Simulation summary

Q: What does MS-PBEl give for monoclinic ordered ZrPtSTe$_{2.5}$Se$_{0.5}$ (space group Cm) (remark: doubtful: it includes the strain energy of another functional's geometry)?
A: The energy of mixing ΔE$_{mix}$ (reference states: ZrPtSSe$_{3}$ and ZrPtSTe$_{3}$, both in space group Pm) is 23.30 meV/atom.

Q: What does DFT-PBEsol give for monoclinic PtZrSTeSe$_{2}$ (space group Cm) (remark: doubtful: it includes the strain energy of another functional's geometry)?
A: The energy of mixing ΔE$_{mix}$ (reference states: ZrPtSSe$_{3}$ and ZrPtSTe$_{3}$, both in space group Pm) is 19.33 meV/atom.